DFT results

bare W(110), C atom (bonded to 3 H and C; C-C 1.52 Å) of intact adsorbed AlEt3, coverage 0.88 per nm² / RPBE ΔSCF on r²SCAN+rVV10 geometries (remark: its lab check passed, but had no case like this; at best metastable, as a reacted form is lower) / C 1s binding energy (referenced to the Fermi level, calibrated to one measured line) 284.63 eV
clean m-HfO$_{2}$(001), C atom (bonded to 3 H and N; one of 8 alike) of intact adsorbed Hf(NMe2)4, areal coverage of 0.95 per square nanometer / HSE06 ΔSCF on r²SCAN+rVV10 geometries (remark: its lab check passed, but had no case like this; the surface is metastable, as it has a lower form; partly dissociated, with a bond stretched by over 18%; includes a rearrangement of the slab) / C 1s core-level binding energy (CLBE, from the surface's pre-adsorption vacuum level, aligned to one measured peak) 290.39 eV
α-cristobalite SiO2(101) with 4.9 single silanols per nm², C atom (bonded to 3 H and C; one of 4 alike) of intact adsorbed Zr(OEt)4, coverage 0.61 per nm² / HSE06 ΔSCF on r²SCAN+rVV10 geometries (remark: its lab check passed, but had no case like this) / C 1s core-level binding energy (CLBE, from the surface's pre-adsorption vacuum level, aligned to one measured peak) 290.17 eV
Si(100)-(2×1), with one F on each dimer atom, C atom (bonded to 3 H and N; C-N 1.45 Å; one of 4 alike) of intact adsorbed ZrCp(NMe2)3, coverage 0.85 per nm² / PBEsol ΔSCF on r²SCAN+rVV10 geometries (remark: its lab check passed, but had no case like this; at best metastable, as a reacted form is lower) / C 1s core-level binding energy (CLBE, from the surface's pre-adsorption vacuum level, aligned to one measured peak) 291.42 eV
α-Al$_{2}$O$_{3}$ (0001) (hydroxylated, bridging OH: 15.3 nm⁻²), C atom (bonded to 3 H and N; one of 3 alike) of intact adsorbed AlH3(NMe3), areal coverage of 0.73 per square nanometer / HSE06 ΔSCF on r²SCAN+rVV10 geometries (remark: its lab check passed, but had no case like this) / C 1s core-level binding energy (CLBE, from the surface's pre-adsorption vacuum level, aligned to one measured peak) 290.89 eV
hydroxylated wurtzite ZnO(0001), with 5.6 bridging OH per nm², C atom (in C2H5Zn; bonded to 2 H, C and Zn) of reacted ZnEt2 (split into C2H5Zn (on O) and C2H5 (on Zn)), coverage 0.92 per nm² / PBEsol ΔSCF on r²SCAN+rVV10 geometries (remark: its lab check passed, but had no case like this; the slab has an unscreened polarization field; the slab's own field lowers the top's lines by roughly 0.2 eV against the substrate's; other products may be lower) / C 1s core-level binding energy (CLBE, from the surface's pre-adsorption vacuum level, aligned to one measured peak) 287.14 eV
pristine C54 TiSi$_{2}$(001), C atom (bonded to 2 H, and to 2 Si and Ti of the surface) of intact adsorbed CH2, areal coverage of 0.64 per square nanometer / PBEsol ΔSCF on r²SCAN+rVV10 geometries (remark: its lab check passed, but had no case like this; the thin slab distorts; the surface is metastable, as it has a lower form) / C 1s binding energy (referenced to the Fermi level, calibrated to one measured line) 284.47 eV
bare Si0.5Ge0.5(100), with buckled dimers (p(2×2)), C atom (bonded to 3 H and C) of intact adsorbed EtOH, coverage 0.82 per nm² / HSE06 ΔSCF on r²SCAN+rVV10 geometries (remark: one random arrangement of the alloy) / C 1s core-level binding energy (CLBE, from the surface's pre-adsorption vacuum level, aligned to one measured peak) 290.73 eV
surface-hydroxylated anatase TiO$_{2}$(001) (4.7 OH_t/nm²), C atom (in C5H5Mg; bonded to H, 2 C and Mg; one of 5 alike) of the adsorbed product of the step O-H* + MgCp2 → O-Mg(C5H5)* + CpH, areal coverage of 0.78 per square nanometer / HSE06 ΔSCF on r²SCAN+rVV10 geometries (remark: its lab check passed, but had no case like this; the real surface's full reconstruction is left out; the product may have lower forms) / C 1s core-level binding energy (CLBE, from the surface's pre-adsorption vacuum level, aligned to one measured peak) 288.74 eV
bare Ru(0001), C atom (in C3H9Si; bonded to 3 H and Si) of the adsorbed product of the step SiMe3(NMe2) → SiMe3* + NMe2*, coverage 0.99 per nm² / PBEsol ΔSCF on r²SCAN+rVV10 geometries (remark: its lab check passed, but had no case like this; the product may have lower forms) / C 1s binding energy (referenced to the Fermi level, calibrated to one measured line) 283.71 eV
bare monoclinic ZrO2(-111), C atom (bonded to 2 F and 2 C; one of 4 alike) of intact adsorbed octafluorocyclobutane, coverage 0.75 per nm² / HSE06 ΔSCF on r²SCAN+rVV10 geometries (remark: its lab check passed, but had no case like this) / C 1s core-level binding energy (CLBE, from the surface's pre-adsorption vacuum level, aligned to one measured peak) 296.97 eV
bare Ti(0001), C atom (in C5HF4O2; bonded to 2 C and O) of reacted hexafluoroacetylacetone (enol) (split into C5HF4O2 (on Ti), 2 × F (on Ti) and H (on Ti)), coverage 0.84 per nm² / RPBE ΔSCF on r²SCAN+rVV10 geometries (remark: its lab check passed, but had no case like this; other products may be lower) / C 1s binding energy (referenced to the Fermi level, calibrated to one measured line) 286.40 eV